DFT results

Q: What does r²SCAN+rVV10//rev-vdW-DF2 give for CH3CH2O adsorbate on Ru(0001) predosed with 1.3 hfac per square nanometre (1.59 nm² cell, hfac: hexafluoroacetylacetonate) (remark: the same calculation in rev-vdW-DF2 missed its lab check on clean surfaces; the clean surface's cell may differ in width)?
A: The ΔΔE_ads vs. clean surface (positive = weaker binding) is -0.16 eV.

Task: estimate the r²SCAN+rVV10//rev-vdW-DF2 result for Mo((CH3)3CN)2(N(CH3)2)2 adsorbed on Mo(321) precovered with 3.0 N(CH3)2 per nm² (1.67 nm² cell) (remark: the same calculation in rev-vdW-DF2 missed its lab check on clean surfaces; the program warned about an electronic state; an adsorbed state may be short-lived; it binds differently on the clean surface).
Answer: ΔΔE_ads vs. clean surface (positive = weaker binding) 4.60 eV